Sn2 Ti1 Zr5 [I4/mmm]; DFT-HSE06; V/N 21 Å^3/atom
Ca1 Ge1 La2 O1 [P4/mmm]; SevenNet-l3i5 (machine-learned potential); E_form -1.5 eV per atom
Cd3 Mg1 S2 Se2 [R3m], +2% biaxial strain in the (0001) plane, other dimensions held; DFT-HSE06 (remark: without LO-TO splitting); highest Γ-point phonon frequency 291 cm-1
S8 Si3 Sn1 [P-4]; DFT-PBEsol; V/N 23 Å^3/atom
In1 Pd1 Pt1 Sc1 [F-43m]; optB88-vdW; electronic density of states near the Fermi level (within about 0.2 eV) 0.492 states/eV per atom; Fermi-surface average of vF 6.565 10⁵ m/s
As1 Ge1 K1 [P3m1]; DFT-PBEsol; lowest zone-centre optic mode frequency (negative when imaginary) 93.67 cm-1
AgInC4N4 [P-43m]; WC (remark: doubtful); average electron effective mass 2.47 m0
Cd3Zn2STe4 [Cm], -2.4% biaxial strain in the (010) plane; DFT-PBEsol (remark: without LO-TO splitting); highest Γ-point phonon frequency 301 cm-1